{"formula": "VAl5", "sg": "P6322", "xc": "r2SCAN+D3(BJ)", "mean atomic volume [A^3/atom]": 14.8}
{"formula": "ordered Hf₀.₅Ti₀.₅SiO₄", "sg": "No. 44", "xc": "GGA-PBEsol", "mean atomic volume [A^3/atom]": 9.7}
{"formula": "MnHf₂O₃", "sg": "No. 190", "xc": "HSE", "mean atomic volume [A^3/atom]": 12.2}
{"formula": "ordered Rb₀.₅K₀.₅Mg₃CdP₃", "sg": "No. 42", "xc": "PET-MAD-S 1.6+D3(BJ) (machine-learned potential)", "mean atomic volume [A^3/atom]": 23.6}